First-principles data

At the r²SCAN level, IO8P2Tl (C2/m, monoclinic) shows an electrons per atom (filled shells, I 5p) of 2.1, a band centre from the valence band top (filled shells, I 5p) of -7.89 eV, an electrons per atom (filled shells, O 2p) of 4.9 and a band centre from the valence band top (filled shells, O 2p) of -3.37 eV.
According to r2SCAN+rVV10, C12H13ClN2O4 (P21, monoclinic) has an electrons per atom (filled shells, C 2p) of 2.7, a band centre from the valence band top (filled shells, C 2p) of -5.47 eV, an electrons per atom (filled shells, H 1s) of 0.6, a band centre from the valence band top (filled shells, H 1s) of -6.98 eV, an electrons per atom (filled shells, O 2p) of 4.8 and a band centre from the valence band top (filled shells, O 2p) of -4.04 eV.